Calculated properties

Calculations on CdHgZn3Te5 (cadmium mercury zinc telluride) (space group R3m) with MACE-MPA-0 (machine-learned potential) (remark: without LO-TO splitting) yield a highest zone-center phonon frequency of 175 cm-1. With SevenNet-0 (machine-learned potential), we obtain for SrAl2ZrO6 (strontium aluminum zirconium oxide) (space group P4/mmm) (remark: without LO-TO splitting) a highest zone-center phonon frequency of 846 cm-1. With r²SCAN, we obtain for USAs (space group P4/nmm) (remark: doubtful; without LO-TO splitting) a highest zone-center phonon frequency of 256 cm-1. With PET-OMat-S (machine-learned potential), we obtain for the La-Ag-Cd-Ga compound La4Ag2CdGa (space group R-3m) (remark: without LO-TO splitting) a highest zone-center phonon frequency of 122 cm-1. Calculations on Hg2Cd2S3Te (space group Cm) with SevenNet-l3i5 (machine-learned potential) (remark: without LO-TO splitting) yield a highest zone-center phonon frequency of 259 cm-1. Calculations on Sr2ZrAu3Sb4 (space group P-4m2) with MACE-MPA-0 (machine-learned potential) (remark: without LO-TO splitting) yield a highest zone-center phonon frequency of 169 cm-1. With PET-MAD-S 1.6 (machine-learned potential), we obtain for ordered HfGa0.5Al1.5 (space group R-3m) (remark: without LO-TO splitting) a highest zone-center phonon frequency of 478 cm-1. With PET-OMat-S (machine-learned potential), we obtain for Cd3HgS2Se2 (space group R3m) (remark: without LO-TO splitting) a highest zone-center phonon frequency of 266 cm-1.